First-principles data

NaGeS2 [P-1] by r²SCAN => formation energy from the elements -0.84 eV atom⁻¹